[r2SCAN] Ti6ON2 (P-31m, trigonal): mean Bader basin volume V_Bader of Ti = 12.9 Å^3, mean Bader basin volume V_Bader of O = 10.1 Å^3, mean Bader basin volume V_Bader of N = 11.4 Å^3
[r²SCAN+rVV10] Rb3Sc2Br9 (P63/mmc, hexagonal): mean Bader basin volume V_Bader of Rb = 29.9 Å^3, mean Bader basin volume V_Bader of Sc = 10.2 Å^3, mean Bader basin volume V_Bader of Br = 38.4 Å^3
[r2SCAN] Hf2FeRh (P4/mmm): mean Bader basin volume V_Bader of Hf = 13.8 Å^3, mean Bader basin volume V_Bader of Fe = 17.2 Å^3, mean Bader basin volume V_Bader of Rh = 21.1 Å^3
[r2SCAN] YHf2Ni9 (R-3m, rhombohedral): mean Bader basin volume V_Bader of Y = 13.8 Å^3, mean Bader basin volume V_Bader of Hf = 13.6 Å^3, mean Bader basin volume V_Bader of Ni = 13.1 Å^3
[r²SCAN+U] Ba2ScWO6 (R-3m, rhombohedral): mean Bader basin volume V_Bader of Ba = 21.4 Å^3, mean Bader basin volume V_Bader of Sc = 8.3 Å^3, mean Bader basin volume V_Bader of W = 9.4 Å^3, mean Bader basin volume V_Bader of O = 12.9 Å^3
[r²SCAN+rVV10] KCuHfTeSe2 (P21/m, monoclinic): mean Bader basin volume V_Bader of K = 20.8 Å^3, mean Bader basin volume V_Bader of Cu = 14.3 Å^3, mean Bader basin volume V_Bader of Hf = 13.6 Å^3, mean Bader basin volume V_Bader of Te = 39.8 Å^3, mean Bader basin volume V_Bader of Se = 32.8 Å^3
[r2SCAN] NiPd3Zn4 (I4/mmm, tetragonal): mean Bader basin volume V_Bader of Ni = 12.7 Å^3, mean Bader basin volume V_Bader of Pd = 16.5 Å^3, mean Bader basin volume V_Bader of Zn = 11.2 Å^3
[r²SCAN+rVV10] C16H12BrNO3 (P21, monoclinic): mean Bader basin volume V_Bader of C = 10.0 Å^3, mean Bader basin volume V_Bader of H = 5.9 Å^3, mean Bader basin volume V_Bader of O = 17.1 Å^3, mean Bader basin volume V_Bader of N = 13.4 Å^3, mean Bader basin volume V_Bader of Br = 36.5 Å^3
[r2SCAN] MnCo2GaN (P4/mmm): mean Bader basin volume V_Bader of Mn = 10.1 Å^3, mean Bader basin volume V_Bader of Co = 11.0 Å^3, mean Bader basin volume V_Bader of Ga = 14.4 Å^3, mean Bader basin volume V_Bader of N = 8.1 Å^3
[r2SCAN] YNi4Sn (Cmmm): mean Bader basin volume V_Bader of Y = 14.9 Å^3, mean Bader basin volume V_Bader of Ni = 13.9 Å^3, mean Bader basin volume V_Bader of Sn = 19.6 Å^3
[r2SCAN] PdPt2Bi (Imma): mean Bader basin volume V_Bader of Pd = 15.9 Å^3, mean Bader basin volume V_Bader of Pt = 18.9 Å^3, mean Bader basin volume V_Bader of Bi = 17.9 Å^3
[r²SCAN+U] MnGe2O6 (P42/mnm): mean Bader basin volume V_Bader of Mn = 6.6 Å^3, mean Bader basin volume V_Bader of Ge = 6.0 Å^3, mean Bader basin volume V_Bader of O = 10.9 Å^3
[r2SCAN] AgTaF6 (P-31c, trigonal): mean Bader basin volume V_Bader of Ag = 20.8 Å^3, mean Bader basin volume V_Bader of Ta = 8.7 Å^3, mean Bader basin volume V_Bader of F = 16.2 Å^3
[r²SCAN+rVV10] Cs2Sb4S7 (P21/c, monoclinic): mean Bader basin volume V_Bader of Cs = 36.7 Å^3, mean Bader basin volume V_Bader of Sb = 25.5 Å^3, mean Bader basin volume V_Bader of S = 31.0 Å^3
[r2SCAN] Ca2As3 (P2/c, monoclinic): mean Bader basin volume V_Bader of Ca = 14.3 Å^3, mean Bader basin volume V_Bader of As = 30.5 Å^3
[r2SCAN] Y2C2Se (C2/c, monoclinic): mean Bader basin volume V_Bader of Y = 14.8 Å^3, mean Bader basin volume V_Bader of C = 14.7 Å^3, mean Bader basin volume V_Bader of Se = 32.5 Å^3
[r2SCAN] Ca5In2As (I4/mcm, tetragonal): mean Bader basin volume V_Bader of Ca = 17.5 Å^3, mean Bader basin volume V_Bader of In = 47.4 Å^3, mean Bader basin volume V_Bader of As = 52.3 Å^3
[r2SCAN] YCoC2 (Cc, monoclinic): mean Bader basin volume V_Bader of Y = 13.5 Å^3, mean Bader basin volume V_Bader of Co = 12.7 Å^3, mean Bader basin volume V_Bader of C = 10.9 Å^3
[r2SCAN] Cu2NiSe4 (P-1, triclinic): mean Bader basin volume V_Bader of Cu = 12.3 Å^3, mean Bader basin volume V_Bader of Ni = 11.1 Å^3, mean Bader basin volume V_Bader of Se = 22.5 Å^3
[r2SCAN] Ba2RhCu (Amm2, orthorhombic): mean Bader basin volume V_Bader of Ba = 31.1 Å^3, mean Bader basin volume V_Bader of Rh = 32.9 Å^3, mean Bader basin volume V_Bader of Cu = 25.2 Å^3
[r2SCAN] CuScW2O8 (P-1, triclinic): mean Bader basin volume V_Bader of Cu = 12.6 Å^3, mean Bader basin volume V_Bader of Sc = 8.7 Å^3, mean Bader basin volume V_Bader of W = 9.1 Å^3, mean Bader basin volume V_Bader of O = 12.9 Å^3
[r²SCAN+rVV10] Cs3LaAc2S6 (C2/m): mean Bader basin volume V_Bader of Cs = 38.7 Å^3, mean Bader basin volume V_Bader of La = 21.9 Å^3, mean Bader basin volume V_Bader of Ac = 25.4 Å^3, mean Bader basin volume V_Bader of S = 36.2 Å^3
[r2SCAN] LaZr (Pbcm, orthorhombic): mean Bader basin volume V_Bader of La = 32.5 Å^3, mean Bader basin volume V_Bader of Zr = 29.1 Å^3
[r2SCAN] FeIrZn (Imm2, orthorhombic): mean Bader basin volume V_Bader of Fe = 10.6 Å^3, mean Bader basin volume V_Bader of Ir = 18.7 Å^3, mean Bader basin volume V_Bader of Zn = 11.1 Å^3